crystal  space group  case  method  remark  result
B20 FeGe  P213  -  PBEsol+DMFT  -  largest paramagnetic-state d-shell local moment at long times 0.862 μB; largest instantaneous d-shell magnetic moment 1.895 μB
Zn2Cd2S3Se  Fmm2  neutral sulfur self-interstitial (S_i), 32-atom simulation cell  HSE06  -  computed maximum gap around the Fermi energy 2.056 eV; computed E_gap (HOMO-LUMO) 2.056 eV
CoPt2Ni2Si4  P3m1  -  HSE06  -  mean density of states in a window of roughly ±0.2 eV centred on E_F 0.325 states/eV per atom
Mo4TiS8Se2  Cm  free-standing 2D crystal, 1L nanosheet  rVV10  doubtful  E_vac − E_CBM 5.74 eV